Simulation summary

When the Y–H complex (Y<sub>Hf</sub>–H<sub>i</sub>) in m-HfO<sub>2</sub> (charge +1, spin 1/2, about C1 symmetry, nucleus: O with 2 Hf at 2.14 to 2.17 Å and 1 Y at 2.39 Å, with the most spin) is calculated with HSE06 hybrid DFT, the net p spin on the atom (in its PAW sphere) is 0.640 electrons. When the Y–Y complex (Y<sub>Al</sub>–Y<sub>Al</sub>) in alpha-Al<sub>2</sub>O<sub>3</sub> (charge +2, spin 1, about C1 symmetry, nucleus: O with 3 Al at 1.85 to 1.90 Å and 1 Y at 2.15 Å, 2.28 Å from the atom with the most spin) is calculated with HSE06 hybrid DFT, the net p spin on the atom (in its PAW sphere) is 0.133 electrons. We ran HSE06 hybrid DFT on the Sc–vacancy complex (Sc<sub>Al</sub>–V<sub>Al</sub>) in aluminum nitride (AlN) (charge 0, spin 3/2, about Cs symmetry, nucleus: N with 3 Al at 1.88 to 1.91 Å, 3.5 Å from the atom with the most spin) and found that its net p spin on the atom (in its PAW sphere) is 0.464 electrons.